Calculated properties

Formula & Method & Remark & Result \\
\hline
Si2H6(a) → 2 SiH3(a) over the Ni/Si-terminated NiSi(111) facet & harmonic transition-state theory on RPBE//rev-vdW-DF2 & - & log10 k_b (s⁻¹ per site, unit coverages) at 300 °C -7.1; reactive sticking coefficient at 300 °C (log10) -12.6 \\
the reaction CO* → C* + O* on Co/Si-terminated CoSi2(110) & harmonic transition-state theory on RPBE//rev-vdW-DF2 & a much lower path may exist & log10 of the forward rate constant in s⁻¹ at 200 °C -13.0; log10 of the forward rate constant in s⁻¹ at 300 °C -8.7; log10 of the forward rate constant in s⁻¹ at 400 °C -5.6; log10 k_b (s⁻¹ per site, unit coverages) at 300 °C -6.1; reactive sticking coefficient at 300 °C (log10) -12.8 \\